{"compound": "model SiOCH: methylated a-SiO2, 2.8 Si-CH3 nm⁻², 1.4 OH nm⁻²", "system": "tris(acetylacetonato)ruthenium adsorbed on a full inhibitor layer of acetic acid (bound by AcOH + OH* → C2H3O2* + H2O; 0.7 per nm²), 1.45 nm² supercell", "method": "rev-vdW-DF2//r²SCAN+rVV10", "remark": "not checked against measurements; crowded by its periodic images; one patch of a glass that a learned potential made; the slab may have a lower form", "E_ads of the molecule (negative = bound) [eV]": -0.97}
{"compound": "bare Ru(0001) slab", "system": "Ru atom (in C8H10ORu; bonded to 7 C, and to 3 Ru of the surface) of reacted RuCpEt(CO)2 (split into C8H10ORu (on Ru) and CO (on Ru)), 0.99 nm⁻² coverage", "method": "PBEsol ΔSCF on r²SCAN+rVV10 geometries", "remark": "its lab check passed, but had no case like this; other products may be lower; less sure for a transition metal in a compound", "binding energy E_b of the ruthenium 3d5/2 level with respect to the Fermi energy after calibration to one experimental line [eV]": 280.28, "XPS chemical shift of Ru 3d5/2 from the substrate component [eV]": 0.29}
{"compound": "reduced-density amorphous InGaZnO4 (ρ = 5.24 g cm⁻³)", "system": "Ga atom (bonded to 5 O; to 4 O without the defect; 3.75 Å from the defect) at interstitial H (charge -1; as a hydroxyl; nearest metals Zn at 2.6 Å, In at 2.7 Å, In at 2.7 Å, Ga at 3.0 Å and Ga at 3.3 Å)", "method": "LAK on r²SCAN geometries", "remark": "such values missed their lab check; a learned potential made the glass; metals trap two of the electrons, and in HSE06 such forms are almost never as stable as charge +1; includes a lasting rearrangement of the glass", "⁷¹Ga QCC (C_Q) [MHz]": 16.2}
{"compound": "hydroxylated monoclinic HfO2(-111) with 2.3×10¹⁴ cm⁻² terminal and 2.3×10¹⁴ cm⁻² bridging OH groups", "system": "reaction O-H* + SiH3(NSi2H6) → O-SiH3* + disilazane (first ligand exchange), 1.31 nm² surface cell", "method": "RPBE//r²SCAN+rVV10", "remark": "not checked against measurements; other bonds change too", "E(separated products) − E(separated reactants) [eV]": -0.19, "energy of reaction from isolated reactants to adsorbed products, before any product desorbs [eV]": 0.37, "energy needed to release the adsorbed product into the gas phase [eV]": -0.56}